DFT results

LAK on r2SCAN geometries run on a-InGaZnO₄ cooled at a rate of 270 × 10¹² K/s, O atom (bonded to 2 In and 2 Zn; 3.92 Å from the defect) at interstitial H (charge +1; as a hydroxyl; nearest metals Ga at 2.4 Å, Zn at 2.6 Å, Ga at 2.6 Å, In at 2.7 Å and In at 2.7 Å) (remark: such values missed their lab check; a learned potential made the glass) finished: quadrupole coupling C_Q of ¹⁷O = 4.38 MHz